First-principles data

crystal & space group & experiment & functional & remark & result \\
\hline
chalcopyrite AgGaS2 & I-42d & - & hybrid DFT (HSE06) & - & ω_max(Γ) with LO-TO splitting 394 1/cm \\
rhombohedral Bi2Te3 & #166 & - & revPBE & it relaxed far from the starting structure & ω_max(Γ) with LO-TO splitting 139 1/cm \\
rock-salt BaO & - & zone-centre LO phonon = 440 cm⁻¹ & B3LYP & - & ω_max(Γ) with LO-TO splitting 401 1/cm; zone-center LO phonon frequency 401 1/cm \\
Ti3AlC2 MAX phase & - & - & rVV10 & the same as without the splitting, since it is a metal in rVV10 & ω_max(Γ) with LO-TO splitting 644 1/cm \\
SrFe12O19 & P63/mmc & - & r2SCAN+U, harmonic & with Born charges and ε∞ in PBEsol+U & ω_max(Γ) with LO-TO splitting 730 1/cm \\
SiP2O7 & Pa-3 & - & r2SCAN+rVV10 & - & ω_max(Γ) with LO-TO splitting 1364 1/cm \\
rock-salt NiO & - & zone-centre LO phonon = 560 cm⁻¹ (NaCl-type, 298 K, black NiO, cation deficient, infrared) & hybrid DFT (HSE06) & - & ω_max(Γ) with LO-TO splitting 590 1/cm; zone-center LO phonon frequency 590 1/cm \\
wurtzite GaN & - & zone-centre LO phonon = 735 cm⁻¹ (wurtzite, 298 K, A1, Raman) & PBE+D3 & - & ω_max(Γ) with LO-TO splitting 714 1/cm \\
K3GdF6 & #14 & - & RPBE & - & ω_max(Γ) with LO-TO splitting 418 1/cm \\
3C-GaP & - & zone-centre LO phonon = 12.08 THz, or 402.9 cm⁻¹ & r2SCAN+D3 & - & ω_max(Γ) with LO-TO splitting 402 1/cm; zone-center LO phonon frequency 402 1/cm \\
scheelite-type BaWO4 & - & - & DFT (r2SCAN) & - & ω_max(Γ) with LO-TO splitting 938 1/cm \\
rock-salt KCl & Fm-3m & zone-centre LO phonon = 212 cm⁻¹ (NaCl structure, electric-field-induced Raman) & revPBE+D3 & - & ω_max(Γ) with LO-TO splitting 207 1/cm; zone-center LO phonon frequency 207 1/cm \\
KNb3O8 & #63 & - & DFT (r2SCAN) & - & ω_max(Γ) with LO-TO splitting 1000 1/cm \\
stibnite Sb2S3 & Pnma & - & r2SCAN+rVV10, harmonic & - & ω_max(Γ) with LO-TO splitting 345 1/cm \\
LiH & #225 & zone-centre LO phonon = 1114 cm⁻¹ & HSE06+D3 & - & ω_max(Γ) with LO-TO splitting 1206 1/cm; zone-center LO phonon frequency 1206 1/cm \\
rock-salt EuTe & Fm-3m & EuTe (phase not stated): zone-centre LO phonon = 145 cm⁻¹ (1.8 K, resonant Raman scattering) & BLYP & the same as without the splitting, since it is a metal in BLYP & ω_max(Γ) with LO-TO splitting 92.2 1/cm \\
zinc-blende CuCl & F-43m & zone-centre LO phonon = 220 cm⁻¹ & RPBE & - & ω_max(Γ) with LO-TO splitting 156 1/cm; zone-center LO phonon frequency 156 1/cm \\
trigonal Li2ZrF6 & - & - & r2SCAN0 & - & ω_max(Γ) with LO-TO splitting 650 1/cm \\
ilmenite NiTiO3 & #148 & - & PBEsol, harmonic, on the crystal relaxed again in that & - & ω_max(Γ) with LO-TO splitting 674 1/cm \\
pyrochlore Y2Ti2O7 & - & - & DFT-PBEsol & - & ω_max(Γ) with LO-TO splitting 772 1/cm \\
rock-salt EuS & - & zone-centre LO phonon = 266 cm⁻¹ (300 K) & AM05 & the same as without the splitting, since it is a metal in AM05 & ω_max(Γ) with LO-TO splitting 216 1/cm \\
Ag2WO4 & Pnn2 & - & PBE0 & - & ω_max(Γ) with LO-TO splitting 929 1/cm \\
Ta4AlC3 & P63/mmc & - & DFT (LDA) & the same as without the splitting, since it is a metal in LDA & ω_max(Γ) with LO-TO splitting 738 1/cm \\
chalcostibite CuSbS2 & #62 & - & DFT-PBE & - & ω_max(Γ) with LO-TO splitting 323 1/cm \\
LiV3O8 & P21/m & - & r2SCANh & - & ω_max(Γ) with LO-TO splitting 1097 1/cm \\
monoclinic CuO & C2/c & - & r2SCAN+rVV10 & with HSE06's ε∞ & ω_max(Γ) with LO-TO splitting 655 1/cm \\
Ba3V2O8 & #166 & - & DFT (r2SCAN) & - & ω_max(Γ) with LO-TO splitting 936 1/cm \\
zircon-type LuVO4 & I41/amd & - & r2SCAN0 & - & ω_max(Γ) with LO-TO splitting 1019 1/cm \\
RbClO3 & #160 & - & DFT-PBEsol & - & ω_max(Γ) with LO-TO splitting 1002 1/cm \\
calomel (HgCl) & - & - & DFT-PBEsol & - & ω_max(Γ) with LO-TO splitting 280 1/cm \\
AlB2-type MgB2 & - & - & r2SCANh & the same as without the splitting, since it is a metal in r²SCANh & ω_max(Γ) with LO-TO splitting 729 1/cm \\
chalcopyrite CuFeS2 & - & - & AM05 & the same as without the splitting, since it is a metal in AM05 & ω_max(Γ) with LO-TO splitting 384 1/cm \\